DFT results

r²SCAN+U (on a learned potential's structures, which DFT didn't relax again where its forces were small, with any size correction from that potential's own relaxations) run on orthorhombic MnF2 [Pca2_1], ion: F, by: vacancy, directions: 1 (remark: here with no correction for the supercell's size) finished: V_F hopping barrier E_mig for the easiest percolating pathway = 0.23 eV
r²SCAN run on tetragonal Al2GaIr4RbSi [P4/nmm], (001) slab finished: surface energy per unit area = 0.06 J/m2
r²SCAN+rVV10 run on rhombohedral RhSc6LiBr12 [R-3] finished: largest local moment = 0.17 μ_B, magnetic polarization J = 0.00 T, energy of the lowest non-ferromagnetic order relative to the ferromagnetic state = -3 meV per magnetic atom
r²SCAN run on tetragonal Hg4NiTi4 [I4/mmm], (001) slab, NM calculation finished: surface energy per unit area = 0.36 J/m2
r²SCAN run on orthorhombic CdMgPN3 [Pna2_1] finished: heat of formation = -0.67 eV per atom
r²SCAN run on rhombohedral Re3TaSc2 [R-3m], (01-12) slab finished: work function φ = 3.80 eV
r²SCAN run on monoclinic Be2CdMgTe4 [Pc] finished: heat of formation = -0.61 eV per atom
r²SCAN run on orthorhombic Ti15InTl2O12Te6 [Amm2] finished: magnetic moment per atom = 0.00 Bohr magnetons per atom